DFT results

According to r2SCAN meta-GGA, Si3Ge (P-4m2) doped with tellurium to 2.5×10²⁰ cm⁻³ (0.694% of the silicon sites) (ordered-alloy crystal, periodically repeated neutral dopant, C2v site next to 2 Si and 2 Ge, fixed undoped r2SCAN cell) (remark: not checked against measurements; another form is close in energy, and other methods may prefer it) has a relative change in lattice parameter c on relaxing the cell of 0.124 %, a strain normal to the c axis if the cell were allowed to relax of 0.080 %, a dopant lattice expansion coefficient β = (Δa/a)/N of 3.77 Å³ and a calculated band gap change due to dopant-induced lattice strain alone of 0.004 eV.